GW (G0W0@LDA) run on SnGeO4 (Cmmm) finished: calculated band gap = 2.34 eV
AM05 run on Ga6P2AsSb3 (Pm), -2.4% biaxial strain in the (001) plane finished: calculated band gap = 0.00 eV
PBEsol run on wurtzite AlN, +2.4% biaxial strain in the (11-20) plane finished: calculated band gap = 3.82 eV; vs expt.: unstrained AlN (2H, P63mc): band gap 6.2 eV (direct)
PBE0@PBE run on PtSnS4 (P2/m), -0.5% biaxial strain in the (100) plane finished: calculated band gap = 2.01 eV